Simulation summary

r²SCAN ΔSCF on r²SCAN+rVV10 geometries predicts that a surface Cu atom (bonded to 9 Cu, and to N of the adsorbate; 0.3 Å above the adsorbate-free surface's top heavy atom) beside intact adsorbed SiMe3(NMe2) on bare Cu(111) (coverage 1.14 per nm²) (remark: its lab check passed, but had no case like this) has a Cu 2p3/2 core-level binding energy relative to EF (calibrated against one experimental peak) of 932.38 eV, a binding energy offset of the copper 2p3/2 photoemission peak from the substrate's own peak of -0.42 eV, a Cu 2p3/2 XPS shift due to initial-state effects, measured from the substrate's own peak of -0.45 eV and a final-state relaxation term in BE(Cu 2p3/2) − BE(substrate Cu 2p3/2) of 0.03 eV.